{"formula": "F3 H5 Sr4", "sg": "P-43m, #215", "xc": "HSE06", "remark": "doubtful: it includes the strain energy of another functional's geometry", "energy of mixing from SrF2 and SrH2 in the Fm-3m structure [meV/atom]": 4.006}